Crystal	Symmetry	System	Theory	Remark	Result
amorphous SiO2 with 4.1 OH/nm²	-	loss peak (mostly the O-H stretch of hydrogen-bonded OH bonded to Si; the lower in wavenumber of 2 such) in the infrared difference spectrum (after less before, reacting groups only, field normal to the surface, 20 cm-1 line width) of the step O-H* + O-Hf(OH)3* → (O)2Hf(OH)2* + H2O (earlier: HfCl4 binds at O-H and loses Cl as HCl, then H2O replaces the grafted group's Cl with OH, releasing HCl (three times)), 1.5 nm² cell	r²SCAN+rVV10	such values missed their lab check in r2SCAN+rVV10; one small patch, and a learned potential made the glass; the product may have lower forms	harmonic frequency ω 3127 cm⁻¹
ferroelectric orthorhombic hafnium oxide	-	hydrogen-fluorine pair (H_i–F_O), charge -2, at a 3-fold site of O, C1 symmetry, local vibrational mode: the highest of 3	HSE06 at r²SCAN's lattice	-	harmonic vibrational frequency (96-site supercell, single k-point) 1729 cm⁻¹
β-Si3N4(0001) with 6.0 NH2 and 6.0 NH per nm²	-	band of the Mo-N stretch of N bonded to two C and Mo (mixed with the skeletal bend at Mo bonded to four N; the higher in wavenumber of 2 such; one mode per cell) at the reacting site after the step N-H* + Mo(NtBu)2(NMe2)2 → N-Mo(NtBu)2(NMe2)* + HNMe2, 1.5 nm² cell	r²SCAN+rVV10	such values missed their lab check in r2SCAN+rVV10; the product may have lower forms	harmonic frequency ω 581 cm⁻¹; harmonic frequency with H replaced by D 534 cm⁻¹
Ru(0001) with hcp-site O at one-quarter-monolayer coverage in a (2×2) arrangement	-	band of the umbrella of CH3 bonded to O (one mode per cell) at the reacting site after the step MeOH → OMe* + H* (MeOH dissociates at a bond to H), 1.0 nm² cell	r²SCAN+rVV10	such values missed their lab check in r2SCAN+rVV10; the product may have lower forms	harmonic frequency ω 1430 cm⁻¹; harmonic frequency with H replaced by D 1076 cm⁻¹
wurtzite GaN	P63mc	B on Ga's site next to In on Ga's site, charge 0, C1 symmetry, local vibrational mode: the 3rd highest of 7 found about its light atoms	HSE06 at r²SCAN's lattice	the defect has a further local mode, which wasn't calculated; may lie within the host's longitudinal optical band	harmonic frequency ω 770 cm⁻¹
diamond-cubic Ge	Fd-3m	C on Ge's site next to N on Ge's site, at the measured lattice, charge 0, C3v symmetry, local vibrational mode: the highest of 3, 2-fold degenerate	RPBE	the cell may be too small	harmonic vibrational frequency (64-site supercell, single k-point) 662 cm⁻¹
cubic Y2O3	Ia-3	Al on Y's site next to N on O's site, charge +4, C1 symmetry, local vibrational mode: the 6th highest of 6	r²SCAN	its lab check passed, but had no case like this	harmonic frequency ω 691 cm⁻¹; localised-mode wavenumber in the harmonic approximation for ¹⁵N rather than ¹⁴N on the defect's N site 688 cm⁻¹